Calculated properties

## tetragonal ordered Cd0.25Zn0.75O (P-4m2)
PBEsol results
V/N: 12.7 Å³ per atom

## monoclinic GaLiSSe (Cm)
rVV10 results
remark: doubtful
average electron effective mass: 0.16 m0